Crystal & Symmetry & Case & Functional & Result \\
\hline
triclinic ordered Hf$_{0.75}$Ti$_{0.25}$O$_{2}$ & P$\bar{1}$, #2 & at T = 600 K & r2SCAN & κ$_{L}$,a 2.6 W m-1 K-1; lattice thermal conductivity κ$_{l}$ in the b direction 2.6 W m-1 K-1; lattice thermal conductivity along the c axis 3.0 W m-1 K-1 \\
orthorhombic Pr$_{2}$TiO$_{5}$ & Pnma, #62 & at T = 300 K & r2SCAN & lattice thermal conductivity (k$_{L}$) 4.7 W m-1 K-1; phonon thermal conductivity of the isotopically pure crystal 4.7 W m-1 K-1; lattice thermal conductivity of a polycrystal with 100 nm grains 3.1 W m-1 K-1; phonon thermal diffusivity 2.2 mm²/s; ρc_v 2.16 MJ/(m³ K); C$_{v}$-weighted anharmonic phonon linewidth as % of frequency 2.8 \\